crystal & space group & method & remark & electron effective mass [electron masses] \\
\hline
Sn3Co4Mn4Ti4Ge & P-43m & DFT (r2SCAN) & doubtful: the gap is so narrow that the bands may be inverted & 2.18 \\